- a 5-layer stack of WSe2 in AbA BcB AbA BcB AbA stacking, sites lettered from the bottom, anions in capitals: HSE06 on r2SCAN+rVV10 geometries (remark: not checked against measurements) EC − E_vac,top at 0.56 of the Γ→K path -3.570 eV, contribution of layer 1 from the bottom to the conduction band minimum 9 %, contribution of layer 2 from the bottom to the conduction band minimum 22 %, contribution of layer 3 from the bottom to the conduction band minimum 37 %, contribution of layer 4 from the bottom to the conduction band minimum 22 %, contribution of layer 5 from the bottom to the conduction band minimum 9 %
- a 5-layer stack of BN in Ab Ba Ac Ba Ab stacking, sites lettered from the bottom, anions in capitals: r2SCAN+rVV10 (remark: not checked against measurements) conduction band minimum at M relative to the top vacuum level -1.189 eV, contribution of layer 1 from the bottom to the conduction band minimum 6 %, contribution of layer 2 from the bottom to the conduction band minimum 21 %, contribution of layer 3 from the bottom to the conduction band minimum 48 %, contribution of layer 4 from the bottom to the conduction band minimum 21 %, contribution of layer 5 from the bottom to the conduction band minimum 6 %
- 5-layer stack of WS2 in AbA BcB CaC AbA BaB stacking, sites lettered from the bottom, anions in capitals: rev-vdW-DF2 with spin-orbit coupling (remark: not checked against measurements) EC − E_vac,top at 0.53 of the Γ→K path -4.484 eV, contribution of layer 1 from the bottom to the conduction band minimum 33 %, contribution of layer 2 from the bottom to the conduction band minimum 39 %, contribution of layer 3 from the bottom to the conduction band minimum 20 %, contribution of layer 4 from the bottom to the conduction band minimum 6 %, contribution of layer 5 from the bottom to the conduction band minimum 1 %